DFT results

RuSi₃ (space group P6₃/mmc) by r2SCAN -> total magnetic moment per atom 0.00 μB per atom
Sn₇CeO₁₆ (space group P2₁/c) by HSE06 -> total magnetic moment per atom 0.00 μB per atom
Ho2NiB10 (space group Pbam) by r2SCAN (remark: 4f moments left out) -> total magnetic moment per atom 0.00 μB per atom
BOF (space group Pbca) by r2SCAN -> total magnetic moment per atom 0.00 μB per atom